| Crystal | Case | Functional | Mean adsorption energy per adsorbate (negative if bound) (0.8 per nm²) [eV] | Mean adsorption energy per adsorbate (negative if bound) (3.1 per nm²) [eV] | Mean adsorption energy per adsorbate (negative if bound) (4.7 per nm²) [eV] | Mean adsorption energy per adsorbate (negative if bound) (6.2 per nm²) [eV] | Mean adsorption energy per adsorbate (negative if bound) (7.8 per nm²) [eV] | Mean adsorption energy per adsorbate (negative if bound) (9.3 per nm²) [eV] |
|---|---|---|---|---|---|---|---|---|
| surface-bound CH3 on the (111) facet of platinum | 1.29 nm² of surface per periodic cell | RPBE//rev-vdW-DF2 | -1.75 | -1.73 | -1.68 | -1.60 | -1.46 | -1.27 |